compound; symmetry; case; method; result
zircon-type ScAsO4; I41/amd; -; DFT-LDA; formation energy -2.49 eV atom⁻¹
As1 Hg2 I1; R3m; neutral antisite Hg on the I sublattice, 28-atom cell, chemical potentials of the pure elements; DFT (PBE); formation energy 1.73 eV